Calculated properties

vdW-DF3-opt2 predicts that NaGaO2 (R-3m) (+3% biaxial strain in the (0001) plane) has a strain energy per atom of 18.00 meV per atom and a mean in-plane normal stress in the tension-positive convention of 9.159 GPa.